Computed values

trigonal GaIn₅P₆ [P3m1, trigonal] was studied in PET-MAD-S 1.6 (machine-learned potential), where its Hill shear modulus equals 32.75 GPa, its VRH Young's modulus equals 84.43 GPa, its elastic stiffness c11 equals 111.9 GPa, its elastic stiffness c12 equals 49.55 GPa, its elastic stiffness c13 equals 34.36 GPa and its elastic stiffness c33 equals 140.4 GPa.

orthorhombic Mn₃CoB₂ [Fmm2, orthorhombic] was studied in MACE-MPA-0 (machine-learned potential), where its Hill shear modulus equals 163.8 GPa, its VRH Young's modulus equals 395.0 GPa, its polycrystalline Poisson's ratio ν (Hill average) equals 0.205, its aggregate compressional wave velocity VP equals 7.501 km s⁻¹, its transverse sound velocity vt of the polycrystalline aggregate equals 4.567 km s⁻¹ and its Debye temperature from elastic constants equals 731.8 K.

trigonal Cu₃NaSe₂ [P3̄m1, trigonal] was studied in PET-OMAD-S (machine-learned potential), where its Hill shear modulus equals 13.39 GPa, its VRH Young's modulus equals 33.66 GPa, its elastic stiffness c11 equals 50.92 GPa, its elastic stiffness c12 equals 21.34 GPa, its elastic stiffness c13 equals 13.77 GPa and its elastic stiffness c33 equals 25.06 GPa.

Within PET-OMat-S (machine-learned potential), tetragonal AuK₂H₅ [I4mm, tetragonal] is found to have a Hill shear modulus of 7.01 GPa, a VRH Young's modulus of 17.84 GPa, an elastic stiffness c11 of 22.88 GPa, an elastic stiffness c12 of 8.02 GPa, an elastic stiffness c13 of 8.65 GPa and an elastic stiffness c33 of 21.77 GPa.

tetragonal Zn₂Cu₂Ca [I4/mmm, tetragonal] was studied in PET-MAD-S 1.6 (machine-learned potential), where its Hill shear modulus equals 20.30 GPa, its VRH Young's modulus equals 55.68 GPa, its elastic stiffness c11 equals 92.81 GPa, its elastic stiffness c12 equals 52.54 GPa, its elastic stiffness c13 equals 67.48 GPa and its elastic stiffness c33 equals 90.75 GPa.

Within MACE-MPA-0+D3(BJ) (machine-learned potential), triclinic W₂Nd₂O₉ [P1̄, triclinic] is found to have a Hill shear modulus of 48.18 GPa, a VRH Young's modulus of 126.0 GPa, a polycrystalline Poisson's ratio ν (Hill average) of 0.307, an aggregate compressional wave velocity VP of 4.756 km s⁻¹, a transverse sound velocity vt of the polycrystalline aggregate of 2.509 km s⁻¹ and a Debye temperature from elastic constants of 352.0 K.

Within PET-OMAD-S (machine-learned potential), tetragonal GaInCu₂Se₄ [I4̄, tetragonal] is found to have a Hill shear modulus of 23.03 GPa, a VRH Young's modulus of 61.59 GPa, a Γ-point frequency of the computational cell's topmost phonon branch of 226.3 cm^-1, a mixing energy relative to CuGaSe₂ and CuInSe₂ in the I4̄2d structure of 3.379 meV per atom, a polycrystalline Poisson's ratio ν (Hill average) of 0.337 and an aggregate compressional wave velocity VP of 4.049 km s⁻¹.

Within MACE-MPA-0 (machine-learned potential), rhombohedral AlInMgO₄ [R3m, rhombohedral] is found to have a Hill shear modulus of 66.61 GPa, a VRH Young's modulus of 174.6 GPa, an elastic stiffness c11 of 236.2 GPa, an elastic stiffness c12 of 119.5 GPa, an elastic stiffness c13 of 104.1 GPa and an elastic stiffness c33 of 257.4 GPa.

cubic Na₈Se₃O [Pm3̄m, cubic] was studied in PET-OMAD-S (machine-learned potential), where its Hill shear modulus equals 13.42 GPa, its VRH Young's modulus equals 34.49 GPa, its Γ-point frequency of the computational cell's topmost phonon branch equals 249.4 cm^-1, its polycrystalline Poisson's ratio ν (Hill average) equals 0.286, its aggregate compressional wave velocity VP equals 4.105 km s⁻¹ and its transverse sound velocity vt of the polycrystalline aggregate equals 2.249 km s⁻¹.

Within SevenNet-l3i5 (machine-learned potential), orthorhombic AlGaLiSc [Pmmm, orthorhombic] (remark: doubtful: it relaxed to a cell whose proportions differ from the given one's by over 8%) is found to have a Hill shear modulus of 29.63 GPa, a VRH Young's modulus of 76.72 GPa, a polycrystalline Poisson's ratio ν (Hill average) of 0.295, an aggregate compressional wave velocity VP of 5.365 km s⁻¹, a transverse sound velocity vt of the polycrystalline aggregate of 2.894 km s⁻¹ and a Debye temperature from elastic constants of 370.9 K.

trigonal Al₃B₃P₄As₂ [P3m1, trigonal] was studied in DFT (PBEsol), where its Hill shear modulus equals 64.18 GPa, its VRH Young's modulus equals 159.3 GPa, its elastic stiffness c11 equals 186.1 GPa, its elastic stiffness c12 equals 48.37 GPa, its elastic stiffness c13 equals 50.89 GPa and its elastic stiffness c33 equals 262.1 GPa.

Within PET-OMat-S (machine-learned potential), orthorhombic Ru₄LaCaP₄ [Cmmm, orthorhombic] is found to have a Hill shear modulus of 60.80 GPa, a VRH Young's modulus of 147.4 GPa, a Γ-point frequency of the computational cell's topmost phonon branch of 389.3 cm^-1, a mixing energy relative to CaRu₂P₂ and LaRu₂P₂ in the I4/mmm structure of 2.475 meV per atom, a polycrystalline Poisson's ratio ν (Hill average) of 0.212 and an aggregate compressional wave velocity VP of 4.926 km s⁻¹.

Cd5ZnS4Te2 [P3m1] was studied in DFT (PBEsol), where its Hill shear modulus equals 15.28 GPa, its VRH Young's modulus equals 41.80 GPa, its elastic stiffness c11 equals 71.59 GPa, its elastic stiffness c12 equals 42.71 GPa, its elastic stiffness c13 equals 39.27 GPa and its elastic stiffness c33 equals 92.46 GPa.

Nb2V2CN3 [Pm] was studied in PET-MAD-S 1.6 (machine-learned potential), where its Hill shear modulus equals 114.4 GPa, its VRH Young's modulus equals 299.7 GPa, its polycrystalline Poisson's ratio ν (Hill average) equals 0.310, its aggregate compressional wave velocity VP equals 7.622 km s⁻¹, its transverse sound velocity vt of the polycrystalline aggregate equals 3.996 km s⁻¹ and its Debye temperature from elastic constants equals 619.6 K.

Within PET-MAD-S 1.6+D3(BJ) (machine-learned potential), tetragonal Ga₃AgAs₂Se₂ [P4̄m2, tetragonal] is found to have a Hill shear modulus of 27.00 GPa, a VRH Young's modulus of 70.49 GPa, an elastic stiffness c11 of 106.2 GPa, an elastic stiffness c12 of 24.59 GPa, an elastic stiffness c13 of 47.27 GPa and an elastic stiffness c33 of 93.62 GPa.

Within MACE-MPA-0 (machine-learned potential), tetragonal ZnPt₄ [I4/m, tetragonal] is found to have a Hill shear modulus of 56.09 GPa, a VRH Young's modulus of 154.6 GPa, an elastic stiffness c11 of 275.3 GPa, an elastic stiffness c12 of 183.2 GPa, an elastic stiffness c13 of 182.7 GPa and an elastic stiffness c33 of 254.4 GPa.

Ca2GaSn [P4/mmm] was studied in PET-OMat-S (machine-learned potential), where its Hill shear modulus equals 19.32 GPa, its VRH Young's modulus equals 49.14 GPa, its elastic stiffness c11 equals 69.68 GPa, its elastic stiffness c12 equals 7.18 GPa, its elastic stiffness c13 equals 29.57 GPa and its elastic stiffness c33 equals 50.86 GPa.

Ca2MgIn3Zn4 [C222] was studied in PET-OMAD-S (machine-learned potential), where its Hill shear modulus equals 25.60 GPa, its VRH Young's modulus equals 65.71 GPa, its Γ-point frequency of the computational cell's topmost phonon branch equals 249.4 cm^-1, its mixing energy relative to CaMg₂Zn₂ and CaIn₂Zn₂ in the I4/mmm structure equals -19.95 meV per atom, its polycrystalline Poisson's ratio ν (Hill average) equals 0.283 and its aggregate compressional wave velocity VP equals 3.942 km s⁻¹.

triclinic LuRb₃Br₄Cl₂ [P1̄, triclinic] was studied in PET-OMat-S+D3(BJ) (machine-learned potential), where its Hill shear modulus equals 5.65 GPa, its VRH Young's modulus equals 14.89 GPa, its Γ-point frequency of the computational cell's topmost phonon branch equals 252.5 cm^-1, its mixing energy relative to Rb₃LuCl₆ and Rb₃LuBr₆ in the R3̄ structure equals -9.157 meV per atom, its polycrystalline Poisson's ratio ν (Hill average) equals 0.319 and its aggregate compressional wave velocity VP equals 2.389 km s⁻¹.

Within DFT (PBEsol), NaAlS2 [P-3m1] is found to have a Hill shear modulus of 39.17 GPa, a VRH Young's modulus of 97.26 GPa, an elastic stiffness c11 of 139.9 GPa, an elastic stiffness c12 of 43.42 GPa and an elastic stiffness c13 of 21.87 GPa.

monoclinic Pt₃Ni₂Co₄ [C2/m, monoclinic] was studied in EAM (force field), where its Hill shear modulus equals 57.50 GPa, its VRH Young's modulus equals 156.6 GPa, its Γ-point frequency of the computational cell's topmost phonon branch equals 277.6 cm^-1, its mixing energy relative to Ni₂Pt and Co₂Pt in the P3̄m1 structure equals 1.206 meV per atom, its polycrystalline Poisson's ratio ν (Hill average) equals 0.362 and its aggregate compressional wave velocity VP equals 4.335 km s⁻¹.

trigonal MoSiN₂ [P3m1, trigonal] was studied in PET-MAD-S 1.6 (machine-learned potential), where its Hill shear modulus equals 194.9 GPa, its VRH Young's modulus equals 487.7 GPa, its elastic stiffness c11 equals 634.8 GPa, its elastic stiffness c12 equals 234.7 GPa, its elastic stiffness c13 equals 141.8 GPa and its elastic stiffness c33 equals 634.8 GPa.

tetragonal Bi₂Cd₂NaK [P4mm, tetragonal] was studied in HSE06 hybrid DFT, where its Hill shear modulus equals 9.83 GPa, its VRH Young's modulus equals 25.19 GPa, its elastic stiffness c11 equals 53.83 GPa, its elastic stiffness c12 equals 8.77 GPa, its elastic stiffness c13 equals 11.79 GPa and its elastic stiffness c33 equals 19.34 GPa.

Within DFT (PBEsol), rhombohedral Ga₃B₄P₇ [R3m, rhombohedral] is found to have a Hill shear modulus of 79.86 GPa, a VRH Young's modulus of 194.9 GPa, an elastic stiffness c11 of 215.4 GPa, an elastic stiffness c12 of 57.55 GPa, an elastic stiffness c13 of 52.28 GPa and an elastic stiffness c33 of 298.8 GPa.